Q: What does r²SCAN give for cleavage along a (111) plane doped with V at Rh sites in Rh (space group Fm-3m) (vanadium sheet concentration 4.0/nm², equivalent to 1 in every 4 primitive planar cells, neutral supercell, to be split at an interlayer distance of 2.19 Å, V in the still intact crystal) (remark: r2SCAN probably overstates the clean faces' magnetism)?
A: The QTAIM atomic charge q(V) is 1.27 e, the minimum V-Rh distance is 2.646 angstrom and the dilation normal to the plane of the sheet is 0.00 angstrom.

Task: estimate the r2SCAN+rVV10 result for one H2 molecule in amorphous HfAl2O5 (at one cell's bottleneck, centred 1.61 Å from the nearest atom of the undisturbed glass, closest contact H to O 1.74 Å) (remark: a learned potential made the glass; bonds of the glass change; for the intact gas, which may also react with the glass; one of the path's saddles is unconfirmed, so the barrier may be too low).
Answer: jump distance 0.8 angstrom, net displacement of the most displaced host atom in the barrier-crossing event 1.3 angstrom, saddle-point energy of that single hop relative to its higher-energy endpoint (lower-precision settings) 0.11 eV and ETS − E(deeper site) for that single hop at coarser settings 0.90 eV

Q: What does ωB97M-V/SMD//B3LYP-D4 give for the aqueous oxidation of the Si-C bond in SiF₃-CH₂SiH₃, a cluster model of SiC or SiCO, by the HO₂⁻ anion (microsolvated by 3 additional H2O, c(etchant) = 1 mol/L, oxidation in multiple steps) (remark: this method missed its lab check; probably too high, as this functional overestimates saddles with a long O-O bond)?
A: The ΔG‡ component at 25 °C from the electronic energy in vacuum is 171.8 kJ/mol, the implicit solvation contribution to the free energy barrier at 25 °C is -38.2 kJ/mol, the contribution of the zero-point energy change to the free energy of activation at 25 °C is -7.9 kJ/mol, the thermal enthalpy correction to ΔG‡ (excluding ZPE) at 25 °C is -3.5 kJ/mol and the entropic contribution (−TΔS‡) to the Gibbs free energy of activation at 25 °C is 9.2 kJ/mol.

Q: What does DD-RSH-CAM give for an interstitial gold atom in ordered inverse spinel Zn₂SnO₄ (space group P4₁22) (remark: this charge state isn't settled)?
A: The minimum Au–O interatomic distance in charge state +1 is 1.92 angstrom.